formula; symmetry; system; method; remark; result
IrAl; Pm-3m; free-standing 0.85 nm thick (110) film, 4 atomic layers, 300 K, current along [001]; r2SCAN; not checked against measurements; "G_ball/W (ΔEF = -0.2 eV) 10.7 G₀/nm; G_ball/W (ΔEF = -0.1 eV) 9.79 G₀/nm; G_ball/W (ΔEF = +0.1 eV) 8.55 G₀/nm; G_ball/W (ΔEF = +0.2 eV) 8.06 G₀/nm"
Mo; Im-3m, #229; freestanding 1.1 nm (100) film, 7 atomic planes, ordered array of 10.1 N adatoms per nm² on the upper surface, at 300 K, current flow in the [011] direction; PBEsol on rescaled r2SCAN geometries; not checked against measurements; "G_ball/W (ΔEF = -0.2 eV) 11.1 G₀/nm; G_ball/W (ΔEF = -0.1 eV) 11.2 G₀/nm; G_ball/W (ΔEF = +0.1 eV) 12.8 G₀/nm; G_ball/W (ΔEF = +0.2 eV) 12.4 G₀/nm"
Pd2Si; P-62m, #189; freestanding 0.32 nm (11-20) film, 5-atomic-layer slab with inequivalent surfaces, Pd termination on top, cleaved 0.44 Å above the next Pd layer, current in the [1-100] direction at 300 K; PBEsol on rescaled r2SCAN geometries; not checked against measurements; "ballistic conductance per unit width G/W 1.94 G₀/nm; ballistic electrical conductance divided by cross-section area 0.466 ×10¹⁵ S/m²; conductance per unit cross section relative to bulk in the ballistic limit 1.35; CRTA conductivity divided by the bulk value at identical τ 0.722"
W; Im-3m, #229; freestanding 2.92 nm (110) film, 13 monolayers, 300 K, transport along [1-1-1]; PBEsol + non-self-consistent spin-orbit coupling on rescaled r2SCAN geometries; not checked against measurements; "ballistic conductance per unit width G/W 35.5 G₀/nm; ballistic electrical conductance divided by cross-section area 0.947 ×10¹⁵ S/m²; conductance per unit cross section relative to bulk in the ballistic limit 1.09; CRTA conductivity divided by the bulk value at identical τ 0.929"
RuAl; Pm-3m, #221; freestanding 0.75 nm (100) film, 5 atomic layers thick, Al-terminated top and bottom, top side covered with 5.6 ordered O adatoms per nm², current in the [011] direction at 300 K; r2SCAN; not checked against measurements; "ballistic conductance per unit width G/W 5.36 G₀/nm; ballistic electrical conductance divided by cross-section area 0.557 ×10¹⁵ S/m²; conductance per unit cross section relative to bulk in the ballistic limit 0.409; CRTA conductivity divided by the bulk value at identical τ 0.345; G_bal/G_bal,clean along the same crystal direction 1.17"
NbP; I4_1md, #109; freestanding 0.5 nm (100) film, 3 monolayers, 300 K, transport along [001]; PBEsol on rescaled r2SCAN geometries; "not checked against measurements; functionals differ widely on its moments"; "ballistic conductance per unit width G/W 1.43 G₀/nm; ballistic electrical conductance divided by cross-section area 0.222 ×10¹⁵ S/m²; conductance per unit cross section relative to bulk in the ballistic limit 8.27; CRTA conductivity divided by the bulk value at identical τ 3.65; majority-spin fraction of the ballistic conductance 59 %"
NiSi; Pnma, #62; freestanding 0.84 nm (001) film, 12 atomic planes, both sides ending in Si 0.59 Å above the adjacent Ni plane as cut, ordered F overlayer adsorbed on the upper side at 5.9 atoms nm⁻², current in the [100] direction at 300 K; r2SCAN; not checked against measurements; "ballistic conductance per unit width G/W 4.43 G₀/nm; ballistic electrical conductance divided by cross-section area 0.410 ×10¹⁵ S/m²; conductance per unit cross section relative to bulk in the ballistic limit 0.634; CRTA conductivity divided by the bulk value at identical τ 0.304"
Pt; Fm-3m, #225; freestanding 0.45 nm (111) film, 2 monolayers, 300 K, transport along [1-21]; PBEsol + non-self-consistent spin-orbit coupling; not checked against measurements; "ballistic conductance per unit width G/W 10.2 G₀/nm; ballistic electrical conductance divided by cross-section area 1.76 ×10¹⁵ S/m²; conductance per unit cross section relative to bulk in the ballistic limit 0.989; CRTA conductivity divided by the bulk value at identical τ 0.977"
Os; P6_3/mmc, #194; freestanding 1.19 nm (10-10) film, conduction along [1-210] at 300 K, 10 layers of atoms, each face ending in Os and cut 0.79 Å above the layer beneath; PBEsol + non-self-consistent spin-orbit coupling on rescaled r2SCAN geometries; "not checked against measurements; functionals differ widely on its moments"; "ballistic conductance per unit width G/W 18.4 G₀/nm; ballistic electrical conductance divided by cross-section area 1.20 ×10¹⁵ S/m²; conductance per unit cross section relative to bulk in the ballistic limit 1.07; CRTA conductivity divided by the bulk value at identical τ 0.739"
Rh; Fm-3m, #225; freestanding 1.35 nm (110) film, 10 monolayers, 300 K, transport along [001]; RPBE on rescaled r2SCAN geometries; "not checked against measurements; functionals differ widely on its moments"; "ballistic conductance per unit width G/W 23.9 G₀/nm; ballistic electrical conductance divided by cross-section area 1.36 ×10¹⁵ S/m²; conductance per unit cross section relative to bulk in the ballistic limit 0.584; CRTA conductivity divided by the bulk value at identical τ 0.354"
Ru; P6_3/mmc, #194; freestanding 0.47 nm (10-10) film, conduction along [0001] at 300 K, 4 layers of atoms, each face ending in Ru and cut 0.78 Å above the layer beneath; RPBE on rescaled r2SCAN geometries; not checked against measurements; "G_ball/W (ΔEF = -0.2 eV) 10.6 G₀/nm; G_ball/W (ΔEF = -0.1 eV) 10.1 G₀/nm; G_ball/W (ΔEF = +0.1 eV) 11.9 G₀/nm; G_ball/W (ΔEF = +0.2 eV) 9.33 G₀/nm"
CoSi2; Fm-3m; free-standing 1.13 nm thick (110) film, 6 atomic layers, 300 K, current along [1-10]; r2SCAN; not checked against measurements; "G_ball/W (ΔEF = -0.2 eV) 7.96 G₀/nm; G_ball/W (ΔEF = -0.1 eV) 7.78 G₀/nm; G_ball/W (ΔEF = +0.1 eV) 10.7 G₀/nm; G_ball/W (ΔEF = +0.2 eV) 11.0 G₀/nm"
WC; P-6m2, #187; freestanding 1.26 nm (10-10) film, C-terminated upper face, dissimilar lower face, 10 atomic layers, I ∥ [1-210] at 300 K; RPBE on rescaled r2SCAN geometries; "not checked against measurements; functionals differ widely on its moments"; "G_ball/W (ΔEF = -0.2 eV) 14.4 G₀/nm; G_ball/W (ΔEF = -0.1 eV) 13.5 G₀/nm; G_ball/W (ΔEF = +0.1 eV) 10.6 G₀/nm; G_ball/W (ΔEF = +0.2 eV) 8.58 G₀/nm"
RuSi; Pm-3m, #221; freestanding 0.21 nm (110) film, 1 monolayer, 300 K, transport along [001]; RPBE on rescaled r2SCAN geometries; not checked against measurements; "G_ball/W (ΔEF = -0.2 eV) 3.05 G₀/nm; G_ball/W (ΔEF = -0.1 eV) 3.24 G₀/nm; G_ball/W (ΔEF = +0.1 eV) 3.73 G₀/nm; G_ball/W (ΔEF = +0.2 eV) 4.03 G₀/nm"
MoSi2; I4/mmm, #139; freestanding 0.68 nm (110) film, 3 atomic planes, ordered array of 5.6 Cl adatoms per nm² on the upper surface, at 300 K, current flow in the [1-1-1] direction; PBEsol on rescaled r2SCAN geometries; not checked against measurements; "G_ball/W (ΔEF = -0.2 eV) 3.65 G₀/nm; G_ball/W (ΔEF = -0.1 eV) 5.19 G₀/nm; G_ball/W (ΔEF = +0.1 eV) 4.32 G₀/nm; G_ball/W (ΔEF = +0.2 eV) 4.04 G₀/nm"
Al3Sc; Pm-3m, #221; freestanding 1.18 nm (111) film, 5 monolayers, 300 K, transport along [10-1]; PBEsol on rescaled r2SCAN geometries; not checked against measurements; "ballistic conductance per unit width G/W 5.30 G₀/nm; ballistic electrical conductance divided by cross-section area 0.349 ×10¹⁵ S/m²; conductance per unit cross section relative to bulk in the ballistic limit 0.606; CRTA conductivity divided by the bulk value at identical τ 0.330"
Ir; Fm-3m; free-standing 0.96 nm thick (100) film, 5 atomic layers, 300 K, current along [011]; PBEsol + non-self-consistent spin-orbit coupling on rescaled r2SCAN geometries; not checked against measurements; "G_ball/W (ΔEF = -0.2 eV) 19.9 G₀/nm; G_ball/W (ΔEF = -0.1 eV) 18.6 G₀/nm; G_ball/W (ΔEF = +0.1 eV) 18.1 G₀/nm; G_ball/W (ΔEF = +0.2 eV) 17.7 G₀/nm"
Ag; Fm-3m, #225; freestanding 0.95 nm (111) film, 4 monolayers, 300 K, transport along [10-1]; RPBE on rescaled r2SCAN geometries; not checked against measurements; "ballistic conductance per unit width G/W 11.2 G₀/nm; ballistic electrical conductance divided by cross-section area 0.893 ×10¹⁵ S/m²; conductance per unit cross section relative to bulk in the ballistic limit 1.03; CRTA conductivity divided by the bulk value at identical τ 1.00"
NbSi2; P6_222, #180; freestanding 0.88 nm (0001) film, 4 monolayers, 300 K, transport along [10-10]; r2SCAN; not checked against measurements; "G_ball/W (ΔEF = -0.2 eV) 5.81 G₀/nm; G_ball/W (ΔEF = -0.1 eV) 6.79 G₀/nm; G_ball/W (ΔEF = +0.1 eV) 6.75 G₀/nm; G_ball/W (ΔEF = +0.2 eV) 5.51 G₀/nm"
NbAs; I4_1md, #109; freestanding 0.59 nm (001) film, 4-atomic-layer asymmetric slab, ordered H adsorption on the Nb-terminated top side at 8.3 × 10¹⁴ atoms/cm², 300 K, conduction along the low-conductance in-plane <100> axis; PBEsol + non-self-consistent spin-orbit coupling on rescaled r2SCAN geometries; "not checked against measurements; functionals differ widely on its moments"; "ballistic conductance per unit width G/W 3.11 G₀/nm; ballistic electrical conductance divided by cross-section area 0.413 ×10¹⁵ S/m²; conductance per unit cross section relative to bulk in the ballistic limit 8.89; CRTA conductivity divided by the bulk value at identical τ 4.46"
WSi2; I4/mmm, #139; freestanding 1.82 nm (110) film, 8 monolayers, 300 K, transport along [1-10]; PBEsol on rescaled r2SCAN geometries; not checked against measurements; "G_ball/W (ΔEF = -0.2 eV) 8.85 G₀/nm; G_ball/W (ΔEF = -0.1 eV) 9.06 G₀/nm; G_ball/W (ΔEF = +0.1 eV) 9.52 G₀/nm; G_ball/W (ΔEF = +0.2 eV) 9.37 G₀/nm"
Mo3Al; Pm-3n, #223; freestanding 0.68 nm (100) film, 5-layer slab, Al/Mo-terminated on both sides, transport along the lower-conductivity in-plane <100> direction at 300 K; r2SCAN; "not checked against measurements; magnetic here, unlike the bulk, perhaps spuriously; functionals differ widely on its moments"; "ballistic conductance per unit width G/W 5.62 G₀/nm; ballistic electrical conductance divided by cross-section area 0.640 ×10¹⁵ S/m²; conductance per unit cross section relative to bulk in the ballistic limit 1.11; CRTA conductivity divided by the bulk value at identical τ 1.03; fraction of the ballistic conductance carried by the more conductive spin channel 50 %"
RhAl; Pm-3m, #221; freestanding 1.05 nm (110) film, 5 atomic planes, ordered array of 8 Cl adatoms per nm² on the upper surface, at 300 K, current flow in the [001] direction; PBEsol on rescaled r2SCAN geometries; "not checked against measurements; the adsorbed atoms are so close that they probably repel and overlap"; "ballistic conductance per unit width G/W 8.00 G₀/nm; ballistic electrical conductance divided by cross-section area 0.590 ×10¹⁵ S/m²; conductance per unit cross section relative to bulk in the ballistic limit 1.22; CRTA conductivity divided by the bulk value at identical τ 0.941; G_bal/G_bal,clean along the same crystal direction 0.876"
Co; Fm-3m; free-standing 0.49 nm thick (110) film, 4 atomic layers, 300 K, current along [1-10]; r2SCAN on rescaled PBEsol geometries; not checked against measurements; "ballistic conductance per unit width G/W 8.80 G₀/nm; ballistic electrical conductance divided by cross-section area 1.37 ×10¹⁵ S/m²; conductance per unit cross section relative to bulk in the ballistic limit 1.06; CRTA conductivity divided by the bulk value at identical τ 0.945; majority-spin fraction of the ballistic conductance 48 %"